DFT results

Within r²SCAN+rVV10, NaCl-type ZrB is found to have a net magnetic moment μ of 0.00 μB/atom.
LaLuSe3 (Cmcm) was studied in rev-vdW-DF2, where its net magnetic moment μ equals 0.00 μB/atom.
Li2AlSi2 (I41/amd) was studied in DFT-r2SCAN, where its net magnetic moment μ equals 0.00 μB/atom.
Within r²SCAN+rVV10, LaPdP (P63/mmc) is found to have a net magnetic moment μ of 0.00 μB/atom.
ZrMnAs (F-43m) was studied in DFT-r2SCAN, where its net magnetic moment μ equals 0.67 μB/atom.
Within r²SCAN+rVV10, CsICl2 (R-3m) is found to have a net magnetic moment μ of 0.00 μB/atom.
Within DFT-r2SCAN, AlSbO3 (R-3) is found to have a net magnetic moment μ of 0.00 μB/atom.
Within r²SCAN+U, NaMnF3 (R3c) is found to have a net magnetic moment μ of 0.00 μB/atom.
Within r²SCAN+rVV10, CaTlPbBi (Pmmm) is found to have a net magnetic moment μ of 0.00 μB/atom.
Within DFT-HSE06, Sr2Cd3O5 (R3m) is found to have a net magnetic moment μ of 0.00 μB/atom.
Within DFT-r2SCAN, Na2TiTaS4 (P2/m) is found to have a net magnetic moment μ of 0.00 μB/atom.
half-Heusler ZrRhBi was studied in r²SCAN+D4, where its net magnetic moment μ equals 0.00 μB/atom.